Computed values

Calculations on VOCl (#59) with r²SCAN (remark: in its own antiferromagnetic order) yield a net spin moment of 0.0 μB per atom.